First-principles data

1. antipolar orthorhombic (Pbca) Hf0.5Zr0.5O2 with Y on 12.5% of the cation sites and compensating vacancies on 3.12% of the O sites, clamped to the polar phase's (001) plane at -2% biaxial strain, in its own lowest orientation, one quasi-random Hf14Zr14Y4O62 cell: r²SCAN+rVV10 mean Bader charge of Y 2.25 e, mean Bader charge of Hf 2.72 e, mean Bader charge of Zr 2.68 e, mean Bader charge of O -1.36 e
2. HfO2:Y (Pca2₁, 6.25% cation-site substitution, 1.56% of O sites vacant for charge balance), lattice-matched to the polar phase's (111) plane under 0% biaxial strain, own minimum-energy orientation, cation disorder from a single Hf30Y2O63 SQS: r²SCAN+rVV10 mean Bader charge of Y 2.24 e, mean Bader charge of Hf 2.73 e, mean Bader charge of O -1.37 e
3. antipolar orthorhombic (Pbca) HfO2 with Y on 3.12% of the cation sites and V on 3.12% of the cation sites, stress-free, one quasi-random Hf30YVO64 cell: r²SCAN+rVV10 mean Bader charge of Y 2.25 e, mean Bader charge of Hf 2.73 e, mean Bader charge of V 2.34 e, mean Bader charge of O -1.35 e